crystal; space group; case; theory; result
Ca2CdI6; P-31m, No. 162; 2D slab, thickness 1 layer; r2SCAN+rVV10; hole effective mass (harmonic mean over directions) 0.867 m_e
K2N2Cl; -; thin (010)-oriented layer, ~8 Å thick, indexed on the ordered crystal's axes, outermost K replaced by Rb; PBEsol; "average nearest-neighbor distance 2.173 angstrom; height difference Δz between the highest and lowest atoms 6.595 angstrom; shortest interatomic distance between a substituted site and the remainder of the film 2.798 angstrom"
Nb6WCN6; Cm; -; HSE06; electronic DOS in a window of about ±0.4 eV centered on the Fermi energy 0.067 states/eV per atom
ordered Ga0.25Al0.75As0.25Sb0.75; P3m1, No. 156; -; MACE-MPA-0 (machine-learned potential); "Hill-averaged shear modulus G_H 25.65 GPa; modulus of elasticity (Hill average) 66.33 GPa; elastic constant C11 87.26 GPa; elastic constant C12 38.49 GPa; elastic constant C13 31.42 GPa; elastic constant C33 104.0 GPa"